## α-quartz O2Si, substitutional magnesium impurity at the silicon site neighboring a substitutional sulfur impurity at the oxygen site, in its lowest form at each charge
DD-r2SCAN results
remark: not checked against measurements
lowest principal value of the elastic dipole (positive if it expands the crystal) (charge 0): -7.6 eV
middle principal value of the elastic dipole (positive if it expands the crystal) (charge 0): 2.3 eV
highest principal value of the elastic dipole (positive if it expands the crystal) (charge 0): 13.6 eV

## β-Ga2O3 in C2/m, no. 12, substitutional fluorine impurity at the oxygen site neighboring a substitutional zinc impurity at the gallium site, in its lowest form at each charge
HSE06 results
remark: not checked against measurements
lowest principal value of the elastic dipole (positive if it expands the crystal) (charge 0): 2.5 eV
middle principal value of the elastic dipole (positive if it expands the crystal) (charge 0): 4.0 eV
highest principal value of the elastic dipole (positive if it expands the crystal) (charge 0): 4.5 eV

## AlN, substitutional sulfur impurity at the nitrogen site neighboring a substitutional zinc impurity at the aluminum site, in its lowest form at each charge
DD-r2SCAN results
remark: not checked against measurements
lowest principal value of the elastic dipole (positive if it expands the crystal) (charge +1, Fermi level at the valence band top): 17.9 eV
middle principal value of the elastic dipole (positive if it expands the crystal) (charge +1, Fermi level at the valence band top): 20.8 eV
highest principal value of the elastic dipole (positive if it expands the crystal) (charge +1, Fermi level at the valence band top): 24.1 eV

## GaN, substitutional cadmium impurity at the gallium site neighboring an interstitial hydrogen atom, in its lowest form at each charge
HSE06 results
remark: not checked against measurements
lowest principal value of the elastic dipole (positive if it expands the crystal) (charge 0): 10.9 eV
middle principal value of the elastic dipole (positive if it expands the crystal) (charge 0): 15.1 eV
highest principal value of the elastic dipole (positive if it expands the crystal) (charge 0): 15.3 eV

## 4H-CSi, substitutional aluminum impurity at the silicon site neighboring a substitutional boron impurity at the silicon site, in its lowest form at each charge
DD-r2SCAN results
remark: the pair may not be bound; not checked against measurements
lowest principal value of the elastic dipole (positive if it expands the crystal) (charge -2, Fermi level at the valence band top): -6.2 eV
middle principal value of the elastic dipole (positive if it expands the crystal) (charge -2, Fermi level at the valence band top): -5.3 eV
highest principal value of the elastic dipole (positive if it expands the crystal) (charge -2, Fermi level at the valence band top): 2.5 eV

## cubic Y2O3 in Ia-3, N on O's site next to a vacancy of O, in the lowest form on its migration path
HSE06 results
remark: a rival form or path lies close; not checked against measurements
lowest principal value of the elastic dipole (positive if it expands the crystal) (charge -1, Fermi level at the valence band top): 3.1 eV
middle principal value of the elastic dipole (positive if it expands the crystal) (charge -1, Fermi level at the valence band top): 4.5 eV
highest principal value of the elastic dipole (positive if it expands the crystal) (charge -1, Fermi level at the valence band top): 7.3 eV

## α-Al2O3, substitutional platinum impurity at the aluminum site, in its lowest form at each charge
HSE06 results
remark: the supercell may bias an open shell's anisotropy; not checked against measurements
lowest principal value of the elastic dipole (positive if it expands the crystal) (charge 0): 11.2 eV
middle principal value of the elastic dipole (positive if it expands the crystal) (charge 0): 12.4 eV
highest principal value of the elastic dipole (positive if it expands the crystal) (charge 0): 19.9 eV

## rhombohedral AlLaO3 in R-3c, no. 167, substitutional calcium impurity at the lanthanum site neighboring a substitutional hafnium impurity at the aluminum site, in its lowest form at each charge
HSE06 results
remark: rough, as the host's stress is far from linear; depends on the cell's size; not checked against measurements
lowest principal value of the elastic dipole (positive if it expands the crystal) (charge 0): 2.1 eV
middle principal value of the elastic dipole (positive if it expands the crystal) (charge 0): 16.3 eV
highest principal value of the elastic dipole (positive if it expands the crystal) (charge 0): 31.2 eV

## Ge, platinum on a lattice site, in its lowest form at each charge
DD-r2SCAN results
lowest principal value of the elastic dipole (positive if it expands the crystal) (charge +1, Fermi level at the valence band top): -3.2 eV
middle principal value of the elastic dipole (positive if it expands the crystal) (charge +1, Fermi level at the valence band top): -2.3 eV
highest principal value of the elastic dipole (positive if it expands the crystal) (charge +1, Fermi level at the valence band top): 5.0 eV

## m-O2Zr, substitutional aluminum impurity at the zirconium site neighboring a substitutional carbon impurity at the oxygen site, in its lowest form at each charge
HSE06 results
remark: the supercell may bias an open shell's anisotropy; not checked against measurements
lowest principal value of the elastic dipole (positive if it expands the crystal) (charge +2, Fermi level at the valence band top): -2.6 eV
middle principal value of the elastic dipole (positive if it expands the crystal) (charge +2, Fermi level at the valence band top): 0.8 eV
highest principal value of the elastic dipole (positive if it expands the crystal) (charge +2, Fermi level at the valence band top): 8.2 eV

## monoclinic HfO2 in P21/c, no. 14, substitutional fluorine impurity at the oxygen site neighboring a substitutional indium impurity at the hafnium site, in its lowest form at each charge
HSEsol results
remark: not checked against measurements
lowest principal value of the elastic dipole (positive if it expands the crystal) (charge 0): 1.5 eV
middle principal value of the elastic dipole (positive if it expands the crystal) (charge 0): 3.9 eV
highest principal value of the elastic dipole (positive if it expands the crystal) (charge 0): 6.3 eV

## N2OSi2 in Cmc21, no. 36, interstitial zinc atom, in the lowest form on its migration path
HSE06 results
remark: not checked against measurements
lowest principal value of the elastic dipole (positive if it expands the crystal) (charge +2, Fermi level at the valence band top): -13.5 eV
middle principal value of the elastic dipole (positive if it expands the crystal) (charge +2, Fermi level at the valence band top): -12.6 eV
highest principal value of the elastic dipole (positive if it expands the crystal) (charge +2, Fermi level at the valence band top): -10.6 eV